## AgP2 (P21/c)
r2SCAN results
rms displacement of Ag along the a axis at 298 K: 0.113 Å
root-mean-square displacement of silver atoms along b at 298 K: 0.139 Å
rms displacement of Ag along c at 298 K: 0.121 Å
rms displacement of P along the a axis at 298 K: 0.091 Å
root-mean-square displacement of phosphorus atoms along b at 298 K: 0.088 Å
rms displacement of P along c at 298 K: 0.085 Å

## Na3LiWO5 (P-1, triclinic)
r2SCAN results
rms displacement of Na along the a axis at 298 K: 0.096 Å
root-mean-square displacement of sodium atoms along b at 298 K: 0.096 Å
rms displacement of Na along c at 298 K: 0.115 Å
rms displacement of Li along the a axis at 298 K: 0.123 Å
root-mean-square displacement of lithium atoms along b at 298 K: 0.117 Å
rms displacement of Li along c at 298 K: 0.114 Å

## beta-Li3TaO4 (C2/c, monoclinic)
r2SCAN results
rms displacement of Li along the a axis at 298 K: 0.121 Å
root-mean-square displacement of lithium atoms along b at 298 K: 0.121 Å
rms displacement of Li along c at 298 K: 0.118 Å
rms displacement of Ta along the a axis at 298 K: 0.062 Å
root-mean-square displacement of tantalum atoms along b at 298 K: 0.063 Å
rms displacement of Ta along c at 298 K: 0.060 Å

## CaCu2O3 (Pmmn, orthorhombic)
r2SCAN results
rms displacement of Ca along the a axis at 298 K: 0.089 Å
root-mean-square displacement of calcium atoms along b at 298 K: 0.105 Å
rms displacement of Ca along c at 298 K: 0.100 Å
rms displacement of Cu along the a axis at 298 K: 0.074 Å
root-mean-square displacement of copper atoms along b at 298 K: 0.088 Å
rms displacement of Cu along c at 298 K: 0.109 Å

## BiCu3S4 (Pmn21, orthorhombic)
r2SCAN results
rms displacement of Bi along the a axis at 298 K: 0.151 Å
root-mean-square displacement of bismuth atoms along b at 298 K: 0.140 Å
rms displacement of Bi along c at 298 K: 0.141 Å
rms displacement of Cu along the a axis at 298 K: 0.137 Å
root-mean-square displacement of copper atoms along b at 298 K: 0.136 Å
rms displacement of Cu along c at 298 K: 0.133 Å

## RbSb2 (C2/m, monoclinic)
r2SCAN+rVV10 results
rms displacement of Rb along the a axis at 298 K: 0.161 Å
root-mean-square displacement of rubidium atoms along b at 298 K: 0.178 Å
rms displacement of Rb along c at 298 K: 0.202 Å
rms displacement of Sb along the a axis at 298 K: 0.159 Å
root-mean-square displacement of antimony atoms along b at 298 K: 0.142 Å
rms displacement of Sb along c at 298 K: 0.154 Å

## beta-Zr2N2S
r2SCAN results
rms displacement of Zr along c at 298 K: 0.059 Å
rms displacement of Zr perpendicular to c at 298 K: 0.056 Å
rms displacement of N along c at 298 K: 0.067 Å
rms displacement of N perpendicular to c at 298 K: 0.066 Å
rms displacement of S along c at 298 K: 0.069 Å
rms displacement of S perpendicular to c at 298 K: 0.070 Å

## Li2CaHfF8 (I-4)
r2SCAN results
rms displacement of F along c at 298 K: 0.105 Å
rms displacement of F perpendicular to c at 298 K: 0.109 Å